Simulation summary

crystal; space group; system; method; remark; result
PtRhScLi; F-43m, no. 216; fixed MgScRhPt cell; DFT (PBEsol); -; "density of states within about 0.2 eV of the Fermi level 0.338 states/eV per atom; mean Fermi velocity 7.596 10⁵ m/s; shear modulus (Hill average) 35.40 GPa; Young's modulus (Hill average) 94.42 GPa; elastic constant C11 123.6 GPa; elastic constant C12 79.89 GPa"
Ti5Si; Cmmm, no. 65; -; DFT (r2SCAN); doubtful: the average over energy may be far from the value at the Fermi level itself, and can even change the other way; density of states within about 0.2 eV of the Fermi level 0.984 states/eV per atom
FeCs3Se4; I4/mmm, no. 139; -; DFT-LDA; not the ground state; "density of states within about 0.2 eV of the Fermi level 0.800 states/eV per atom; spin polarisation near the Fermi level -33.45 %; largest spin moment on one atom 2.740 μB"
SrSnZnSb2; Cmc21; -; TPSS; -; density of states within about 0.2 eV of the Fermi level 0.118 states/eV per atom